HSE06 (relaxed in HSE06) run on interstitial oxygen in amorphous InGaZnO4 quenched at 270 K/ps, at a site where it rests at charge 0 as a peroxide ion, with O bonded to Ga at 1.90 Å, Ga at 2.04 Å, and O bonded to In at 2.31 Å, Zn at 2.31 Å, In at 2.63 Å (remark: a learned potential made the glass; not checked against measurements, and a related check on crystals missed; one site in one model) finished: transition level below conduction band (0/-1) = 0.55 eV, transition level below conduction band (-1/-2) = 1.41 eV, transition level above valence band (0/-2) = 1.52 eV, transition level above valence band (0/-1) = 1.95 eV, transition level above valence band (-1/-2) = 1.10 eV
PBEsol on HSE06 geometries run on diamond cubic silicon (space group Fd-3m), B–Au complex (B_Si–Au_Si), charge +1, spin 1/2, about C3v symmetry, nucleus: Si with 4 Si at 2.35 to 2.39 Å, 3.61 Å from the atom with the most spin, mean of 3 alike (remark: sensitive to the k-mesh) finished: net spin on the atom (in its Voronoi cell) = 0.039 electrons